Computed values

r2SCAN+rVV10, from the Fermi surface run on hexagonal Ba3N [No. 193] finished: average unscreened plasma frequency = 2.58 eV
r2SCAN+rVV10 run on cubic RhYTe(100) surface [No. 216] finished: surface energy γ = 1.26 J m-2
r2SCAN, from the Fermi surface run on tetragonal GaZn2Cu3 [No. 123] finished: average unscreened plasma frequency = 8.57 eV
r²SCAN run on hexagonal Ga2HgS2 [No. 187] finished: magnetic moment = 0.00 μB/atom
r2SCAN+rVV10 run on trigonal WTe3O9 [No. 147] finished: magnetic moment = 0.00 μB/atom
r2SCAN+rVV10 run on CdIn2SiAs4 [I-42m] finished: theoretical density = 5.38 g/cm3, energy above the lowest-energy combination of other phases = 4 meV per atom, cohesive energy = 3.23 eV/atom
r2SCAN+rVV10 run on orthorhombic Co2NiCaO6(100) surface [No. 62] finished: surface energy γ = 1.40 J m-2
r2SCAN+rVV10 run on trigonal SiI2 (silicon diiodide) [No. 164] finished: volume = 34.1 A^3/atom